Computed values

With r2SCAN, we obtain for the Ca-Sc-Rh compound Ca$_{3}$ScRh$_{8}$ (R3m) a mean Ca Bader volume of 12.4 Å^3, a mean Sc Bader volume of 11.6 Å^3 and a mean Rh Bader volume of 19.7 Å^3.
Calculations on the Mn-Ga-Al compound MnGa$_{2}$Al$_{6}$ (P$\bar{6}$2m) with r2SCAN yield a mean Mn Bader volume of 19.7 Å^3, a mean Ga Bader volume of 23.1 Å^3 and a mean Al Bader volume of 12.4 Å^3.
With r2SCAN, we obtain for scandium zirconium arsenide (ScZrAs$_{2}$) (R$\bar{3}$m) a mean Sc Bader volume of 11.0 Å^3, a mean Zr Bader volume of 14.4 Å^3 and a mean As Bader volume of 27.9 Å^3.
With r2SCAN, we obtain for the Y-Au-Ga compound YAu$_{2}$Ga$_{4}$ (Pnma) a mean Y Bader volume of 15.8 Å^3, a mean Au Bader volume of 24.3 Å^3 and a mean Ga Bader volume of 16.2 Å^3.
Calculations on C$_{10}$H$_{14}$Cl$_{4}$CoN$_{4}$ (C2/c) with r²SCAN+rVV10 yield a mean Co Bader volume of 12.7 Å^3, a mean C Bader volume of 10.1 Å^3, a mean N Bader volume of 14.8 Å^3, a mean H Bader volume of 4.8 Å^3 and a mean Cl Bader volume of 33.3 Å^3.
Calculations on potassium chromium hafnium selenide (K$_{3}$Cr$_{2}$HfSe$_{6}$) (C2/m) with r²SCAN+rVV10 yield a mean K Bader volume of 20.6 Å^3, a mean Cr Bader volume of 11.9 Å^3, a mean Hf Bader volume of 13.4 Å^3 and a mean Se Bader volume of 32.4 Å^3.
With r2SCAN, we obtain for RuP$_{3}$O$_{9}$ (P2$_{1}$/c) a mean Ru Bader volume of 12.0 Å^3, a mean P Bader volume of 2.9 Å^3 and a mean O Bader volume of 16.2 Å^3.
Calculations on strontium iron iridium oxide (Sr$_{4}$FeIrO$_{8}$) (Cmmm) with r²SCAN+U yield a mean Sr Bader volume of 16.5 Å^3, a mean Fe Bader volume of 7.2 Å^3, a mean Ir Bader volume of 10.8 Å^3 and a mean O Bader volume of 13.7 Å^3.
With r²SCAN+rVV10, we obtain for C$_{10}$H$_{22}$PPt (P$\bar{1}$) a mean Pt Bader volume of 23.9 Å^3, a mean C Bader volume of 9.5 Å^3, a mean P Bader volume of 13.2 Å^3 and a mean H Bader volume of 6.8 Å^3.
Calculations on Zr4VN4 (I4/m) with r2SCAN yield a mean Zr Bader volume of 12.7 Å^3, a mean V Bader volume of 14.9 Å^3 and a mean N Bader volume of 12.2 Å^3.
With r2SCAN, we obtain for Na3Eu(PO4)2 (C2/m) a mean Na Bader volume of 8.4 Å^3, a mean Eu Bader volume of 15.4 Å^3, a mean P Bader volume of 2.8 Å^3 and a mean O Bader volume of 15.8 Å^3.
With r2SCAN, we obtain for CrP2 (C2/m) a mean Cr Bader volume of 8.8 Å^3 and a mean P Bader volume of 14.4 Å^3.
With r2SCAN, we obtain for scandium phosphate (ScPO$_{4}$) (P6$_{4}$22) a mean Sc Bader volume of 10.4 Å^3, a mean P Bader volume of 2.8 Å^3 and a mean O Bader volume of 20.4 Å^3.
With r²SCAN+rVV10, we obtain for C$_{17}$H$_{8}$AgF$_{3}$N$_{2}$O$_{3}$S (P$\bar{1}$) a mean F Bader volume of 14.8 Å^3.
With r2SCAN, we obtain for the Ag-Au-Zn-In compound Ag$_{2}$Au$_{5}$Zn$_{2}$In (P4/mbm) a mean Ag Bader volume of 18.0 Å^3, a mean Au Bader volume of 20.6 Å^3, a mean Zn Bader volume of 11.6 Å^3 and a mean In Bader volume of 16.6 Å^3.
Calculations on C$_{12}$H$_{8}$Cl$_{3}$NO$_{2}$S (P$\bar{1}$) with r²SCAN+rVV10 yield a mean C Bader volume of 10.6 Å^3, a mean H Bader volume of 5.7 Å^3, a mean O Bader volume of 17.9 Å^3, a mean N Bader volume of 13.5 Å^3, a mean S Bader volume of 5.5 Å^3 and a mean Cl Bader volume of 30.2 Å^3.
With r2SCAN, we obtain for BaI2F8 (I-4) a mean Ba Bader volume of 24.1 Å^3, a mean I Bader volume of 26.0 Å^3 and a mean F Bader volume of 16.1 Å^3.
Calculations on the Sc-Ni-Ru-Sn compound ScNiRuSn (F$\bar{4}$3m) with r2SCAN yield a mean Sc Bader volume of 10.0 Å^3, a mean Ni Bader volume of 14.8 Å^3, a mean Ru Bader volume of 20.2 Å^3 and a mean Sn Bader volume of 18.2 Å^3.
Calculations on titanium tin carbide (Ti$_{4}$SnC$_{2}$) (R$\bar{3}$m) with r2SCAN yield a mean Ti Bader volume of 11.6 Å^3, a mean Sn Bader volume of 25.8 Å^3 and a mean C Bader volume of 13.7 Å^3.
With r²SCAN+U, we obtain for Ba3YU2O9 (Cm) a mean Ba Bader volume of 24.6 Å^3, a mean Y Bader volume of 12.3 Å^3, a mean U Bader volume of 15.8 Å^3 and a mean O Bader volume of 15.2 Å^3.
With r2SCAN, we obtain for Mg6RhGa2 (P-62m) a mean Mg Bader volume of 7.3 Å^3, a mean Rh Bader volume of 45.5 Å^3 and a mean Ga Bader volume of 39.8 Å^3.
With r2SCAN, we obtain for zirconium vanadium nickel arsenide (ZrV$_{2}$Ni$_{4}$As$_{4}$) (Pm) a mean Zr Bader volume of 13.1 Å^3, a mean V Bader volume of 10.8 Å^3, a mean Ni Bader volume of 12.5 Å^3 and a mean As Bader volume of 19.3 Å^3.
With r²SCAN+U, we obtain for K2NiF4-type FeSr$_{2}$O$_{4}$ a mean Sr Bader volume of 16.1 Å^3, a mean Fe Bader volume of 6.7 Å^3 and a mean O Bader volume of 13.4 Å^3.
Calculations on Ag3AuSe3 (P-1) with r2SCAN yield a mean Ag Bader volume of 19.3 Å^3, a mean Au Bader volume of 24.7 Å^3 and a mean Se Bader volume of 25.5 Å^3.